[PBEsol] NiO in #166, +1% uniaxial strain along [11-20] (remark: doubtful): electron band mass = 0.92 m_0